Calculated properties

* MoNi2 (Cmcm, orthorhombic): r2SCAN calculated band-gap energy 0.0 eV
* In4AlP3Sb2 (Imm2, orthorhombic): GW (G₀W₀@HSE06) calculated band-gap energy 1.1 eV
* BaAg2 (P6/mmm), (11-20) surface, 7.2 Å film: HSE12 calculated band-gap energy 0.0 eV
* HfP2O6Cl2 (P-3m1): MS2 calculated band-gap energy 4.9 eV
* Sr2Si3 (Cmcm, orthorhombic): LDA calculated band-gap energy 0.0 eV
* TaIrO4 (C2/m, monoclinic): sX-LDA calculated band-gap energy 2.7 eV
* HfCoGe (Pnma), (100) surface, 16.0 Å film: HSE06 calculated band-gap energy 0.0 eV
* Y5PdCu4 (1 1 0) (P4/mmm, tetragonal), 9.7 Å slab: PBEsol calculated band-gap energy 0.0 eV
* GdPtSi (I41md), (100) surface, 8.2 Å film: HSE06 calculated band-gap energy 0.0 eV
* RbMgMnCl6 (C2): HSE06 calculated band-gap energy 2.0 eV
* Ti2TaNbC4 (P4mm), (110) surface, 6.6 Å film: GAM calculated band-gap energy 0.0 eV
* ScTaO4 (P2/m, monoclinic), sheet, number of layers: 3: HSE06+D3(BJ) calculated band-gap energy 5.1 eV
* MgHf4N5 (0 0 1) (I4/m, tetragonal), 8.9 Å slab: r2SCAN+D3(BJ)-ATM calculated band-gap energy 0.0 eV
* In2Ga3P5 (Imm2, orthorhombic): TASK calculated band-gap energy 2.2 eV [lab value: Ga0.6In0.4P (alloy, F-43m): optical gap 1.85 eV (continuous film 3-3.5 nm thick on GaP(111), made by In ion implantation and annealing, optical absorption edge extrapolation)]
* La2Rh5B4 (Fmmm, orthorhombic): BEEF-vdW calculated band-gap energy 0.0 eV
* KCrS2 (11-20) (P-3m1, trigonal), 5.4 Å slab: HSE06 calculated band-gap energy 1.1 eV